Within PBEsol (partly with r2SCAN force constants) + T-matrix and Boltzmann transport, a nitrogen-on-germanium substitution in zinc-blende Ge0.5Si0.5 (host modeled as ordered, neutral charge state, 2S = 1, N in a relaxed off-center position, 1E20 defects/cc) (remark: the same calculation in r2SCAN missed its lab check; leaves out scattering by the defect's spin or reorientation; from a small supercell, whose images affect the defect strongly; the real, disordered material conducts heat much less well) is found to have an average mass-only phonon-defect scattering rate at 0.5 THz of 0.0076 ns⁻¹, an average mass-only phonon-defect scattering rate at 1 THz of 0.12 ns⁻¹, an average mass-only phonon-defect scattering rate at 1.5 THz of 0.63 ns⁻¹, an average mass-only phonon-defect scattering rate at 2 THz of 2.4 ns⁻¹, an average mass-only phonon-defect scattering rate at 3 THz of 25 ns⁻¹ and an average mass-only phonon-defect scattering rate at 4 THz of 59 ns⁻¹.
Within r2SCAN + T-matrix and Boltzmann transport, Sb on Zn's site in wurtzite ZnO in P63mc (charge +1, no free-carrier scattering, 1e20 defects/cm³) (remark: this method missed its lab check on dopants that give free carriers) is found to have an average mass-only phonon-defect scattering rate at 1.5 THz of 1.1 ns⁻¹, an average mass-only phonon-defect scattering rate at 2 THz of 5.8 ns⁻¹, an average mass-only phonon-defect scattering rate at 3 THz of 23 ns⁻¹ and an average mass-only phonon-defect scattering rate at 4 THz of 17 ns⁻¹.
Within PBEsol (partly with r2SCAN force constants) + T-matrix and Boltzmann transport, a silicon-on-germanium substitution in rutile germanium dioxide (N_defect = 1E+20 cm-3, zero defect charge) (remark: the same calculation in r2SCAN missed its lab check) is found to have an average mass-only phonon-defect scattering rate at 1.5 THz of 0.068 ns⁻¹, an average mass-only phonon-defect scattering rate at 2 THz of 0.21 ns⁻¹, an average mass-only phonon-defect scattering rate at 3 THz of 1.1 ns⁻¹, an average mass-only phonon-defect scattering rate at 4 THz of 4.8 ns⁻¹, an average mass-only phonon-defect scattering rate at 6 THz of 28 ns⁻¹ and an average mass-only phonon-defect scattering rate at 8 THz of 36 ns⁻¹.
Within HSE06 (partly with r2SCAN force constants) + T-matrix and Boltzmann transport, substitutional nitrogen in diamond cubic silicon in Fd-3m ([defect] = 1×10²⁰ cm⁻³, q = +1, ignoring scattering from mobile carriers) (remark: the same calculation in r2SCAN missed its lab check on dopants that give free carriers) is found to have an average mass-only phonon-defect scattering rate at 1 THz of 0.0064 ns⁻¹, an average mass-only phonon-defect scattering rate at 1.5 THz of 0.033 ns⁻¹, an average mass-only phonon-defect scattering rate at 2 THz of 0.11 ns⁻¹, an average mass-only phonon-defect scattering rate at 3 THz of 0.75 ns⁻¹, an average mass-only phonon-defect scattering rate at 4 THz of 4.6 ns⁻¹ and an average mass-only phonon-defect scattering rate at 6 THz of 17 ns⁻¹.